Measurements on V (bcc, Im-3m) find a mean surface energy of 2.5 J/m². According to r2SCAN-L, a (1 1 1)-oriented surface of bcc V (3.4 Å film) (remark: doubtful: it includes the strain energy of another functional's geometry) has a surface energy of 2.64 J/m2. At the HSE06 level, the (100) surface of RuPtNi2 (I-4m2) (5.4 Å film) shows a work function of 5.17 eV. According to PBEsol, the Co_Pt defect (site 4 of 4) in La₇RuPt₄ (Cm) (1 in 12) has a substitution energy of 2.16 eV. At the rVV10 level, Pb₂GeBr₆ (P-31m) shows a hole mass (harmonic mean over directions) of 0.817 m_e, a shear modulus (Hill average) of 7.93 GPa, a Young's modulus (Hill average) of 20.87 GPa, an elastic constant C11 of 36.43 GPa and an elastic constant C12 of 13.54 GPa.